DFT results

Crystal  Space group  Theory  Remark  Result
ordered In0.5Ga0.5AsO4  P-1, #2  r2SCAN meta-GGA  -  lowest optical phonon at the zone centre (negative if imaginary) 108.6 cm⁻¹
ZnIr2Y3  P4/mmm, #123  MACE-MPA-0 (machine-learned potential)  doubtful: the cell is unstable against strain in DFT  bulk modulus 102 GPa